DFT results

[r²SCAN+D4] C15 MgCu2: bulk elastic modulus = 107 GPa [experiment: bulk modulus = 88.8 GPa (single crystal, 200 K, adiabatic, from single-crystal elastic constants)]